At the B2GP-PLYP-D3(BJ)//ωB97X-D3(BJ) level, the reaction GaBr$_{2}$I(g) + e⁻ → GaBr$_{2}$⁻(g) + I(g) (remark: not checked against measurements) shows a thermochemical threshold energy at 0 K of -0.19 eV.
According to RPBE, diffusion of Ni-site Ru via Ni vacancies in MnP-type NiSi (path: the lowest for long-range travel along one line) (remark: not checked against measurements) has a migration barrier of 2.72 eV.